| Compound | Symmetry | Method | Magnetic moment per atom [μB per atom] |
|---|---|---|---|
| SrLaVO4 | Aem2 | r2SCAN meta-GGA | 0.29 |